{"formula": "orthorhombic BeSiN₂", "sg": "Pbam", "xc": "r2SCAN", "shear modulus [GPa]": 181, "Young's modulus [GPa]": 434}
{"formula": "tetragonal barium strontium lanthanum telluride BaSr₂La₃Te₆", "sg": "P4̄m2", "xc": "r2SCAN+rVV10", "shear modulus [GPa]": 25, "Young's modulus [GPa]": 64}